Computed values

Bi4S2Sb2Te7, atomically thin sheet
functional: r²SCAN+D3(BJ)-ATM
remark: doubtful
electron affinity χ: 4.5 eV

Cs2MgCl4 (I4/mmm), (100) surface, 12.6 Å film
functional: LAK
electron affinity χ: 1.3 eV

orthorhombic ordered Sr0.5Ca1.5Ge(110) (Pmc21), 12.8 Å film
functional: WC
electron affinity χ: 1.1 eV

ZrPtZnIn intermetallic, (110) thin film, about 9 Å thick, with Al for the outermost In
functional: hybrid DFT (HSE06)
electron affinity χ: 4.3 eV